* Ru (0001), bare, reaction Hf(NEtMe)4 → Hf(NEtMe)3* + NEtMe* (Hf(NEtMe)4 = tetrakis(ethylmethylamido)hafnium) at a full inhibitor layer of ethanol (bound by EtOH → C2H5O* + ½ H2; 5.7 per nm²), 10 Pa gas pressure, 1.57 nm² cell: transition-state theory on r2SCAN+rVV10 (remark: not checked against measurements; an unconfirmed saddle; the inhibitors move aside, over an unknown barrier; with estimated vibrations) log10 of the attempt frequency for reaction from the adsorbed state in s⁻¹ at 250 °C 9.7, log10 of the first-order rate constant for reaction of the adsorbed species, in s⁻¹, at 250 °C -9.7
* W (110), bare, reaction [C4H7O]* + Hf(OtBu)4 → OtBu* + [C4H7O]Hf(OtBu)3* (Hf(OtBu)4 = tetrakis(tert-butoxo)hafnium) at a full inhibitor layer of butanal (bound by butanal → C4H7O* + ½ H2; 4.0 per nm²), 10 Pa gas pressure, 1.48 nm² cell: transition-state theory on r2SCAN+rVV10 (remark: not checked against measurements; from a constrained structure, not a true saddle; with estimated vibrations) log10 of the attempt frequency for reaction from the adsorbed state in s⁻¹ at 250 °C 9.7, log10 of the first-order rate constant for reaction of the adsorbed species, in s⁻¹, at 250 °C -32.6
* methylated a-SiO₂ representing SiOCH, with surface densities of 2.8 nm⁻² for Si-CH₃ and 1.4 nm⁻² for OH, reaction O-[C6H15Si]* + Ru(EtCp)2 → O-Ru(EtCp)* + [C6H15Si]EtCp (Ru(EtCp)2 = bis(ethylcyclopentadienyl)ruthenium) at a full inhibitor layer of (tert-butyl)(dimethylamino)dimethylsilane (bound by SiMe2(tBu)(NMe2) + H* → SiC6H15* + C2H7N; 0.7 per nm²), 10 Pa gas pressure, 1.45 nm² cell: transition-state theory on r2SCAN+rVV10 (remark: not checked against measurements; a structure isn't fully relaxed; from a constrained structure, not a true saddle; one patch of a glass that a learned potential made; the slab may have a lower form; with estimated vibrations) log10 of the attempt frequency for reaction from the adsorbed state in s⁻¹ at 250 °C 13.2, log10 of the first-order rate constant for reaction of the adsorbed species, in s⁻¹, at 250 °C -19.2
* amorphous Al₂O₃ film surface with an areal OH density of 7.2/nm², reaction Mo(C6H6)2 → Mo(C6H6)* + C6H6 at a full inhibitor layer of acetylacetone (enol) (bound by Hacac + OH* → C5H7O2* + H2O; 3.6 per nm²), 10 Pa gas pressure, 1.11 nm² cell: transition-state theory on r2SCAN+rVV10 (remark: not checked against measurements; a higher saddle may lie on the way; from a constrained structure, not a true saddle; one patch of a glass that a learned potential made; the slab has a lower form; with estimated vibrations) log10 of the attempt frequency for reaction from the adsorbed state in s⁻¹ at 250 °C 13.5, log10 of the first-order rate constant for reaction of the adsorbed species, in s⁻¹, at 250 °C -31.6
* amorphous Si₃N₄ with surface densities of 4.3 NH₂ and 4.3 NH per nm², reaction [C5H7O2]* + HfCpCl3 → Cl* + [C5H7O2]Hf(C5H5)Cl2 (HfCpCl3 = trichloro(cyclopentadienyl)hafnium) at a full inhibitor layer of acetylacetone (enol) (bound by Hacac + NH2* → C5H7O2* + NH3; 3.4 per nm²), less one molecule per cell,, 10 Pa gas pressure, 1.16 nm² cell: transition-state theory on r2SCAN+rVV10 (remark: not checked against measurements; its edge-sharing tetrahedra may be unusually reactive; one patch of a glass that a learned potential made; the slab has a lower form; with estimated vibrations) log10 of the attempt frequency for reaction from the adsorbed state in s⁻¹ at 250 °C 13.1, log10 of the first-order rate constant for reaction of the adsorbed species, in s⁻¹, at 250 °C -9.9